Computed values

We ran LAK on r2SCAN geometries on an O atom (bonded to 1 Ga and 2 Zn; 2.81 Å from the defect) at an O vacancy holding one H (charge +1; as H on metal; the missing O was bonded to 1 In, 1 Ga and 2 Zn; nearest metals Ga at 1.9 Å, Zn at 2.3 Å, Zn at 2.4 Å, In at 2.5 Å and Zn at 3.2 Å) in amorphous InGaZnO4 (remark: such values missed their lab check; a learned potential made the glass; the sign means little, as η is near 1) and found that its ¹⁷O quadrupolar coupling constant C_Q is -4.39 MHz.